First-principles data

compound	symmetry	case	method	remark	result
GaAlAsSb	#160	(11-20)-oriented surface, t<sub>film</sub> = 6.3 Å	GGA-PBEsol	-	surface formation energy 0.6 J/m²
GaAl<sub>3</sub>BAs<sub>5</sub>	#44	(100)-oriented surface, t<sub>film</sub> = 7.7 Å	HSE	-	mean NN distance 2.328 angstrom; film thickness measured between the outermost atomic centers 6.936 angstrom; closest atom–atom distance 2.039 angstrom
Sr<sub>2</sub>Au<sub>4</sub>CuSi<sub>3</sub>	#115	neutral Cu on the Au site (CuAu) (site 1 of 3), 30-site supercell	r²SCAN	-	average DOS within approximately ±0.4 eV of the Fermi level 0.332 states/eV per atom
SrNi<sub>2</sub>Si<sub>2</sub>N	#139	(100)-oriented surface, t<sub>film</sub> = 3.8 Å	r²SCAN	-	mean NN distance 2.022 angstrom; film thickness measured between the outermost atomic centers 2.189 angstrom; closest atom–atom distance 1.715 angstrom
MgB<sub>2</sub>F<sub>8</sub>	#12	-	r²SCAN+D3(BJ)	-	calculated lowest direct band-gap energy E<sub>dir</sub> 9.421 eV
SrThBr6	-	I substituting for Br (next to 2 Th) in a sheet, 1 in 24	N12	doubtful	conduction band minimum below the vacuum level 4.2 eV
PbTiO<sub>3</sub>	#12	(010)-oriented surface, t<sub>film</sub> = 7.6 Å	HSE	-	surface formation energy 0.4 J/m²
KCdSbCl<sub>6</sub>	#149	(11-20)-oriented surface, t<sub>film</sub> = 3.4 Å	N12	doubtful: it includes the strain energy of another functional's geometry	surface formation energy 0.1 J/m²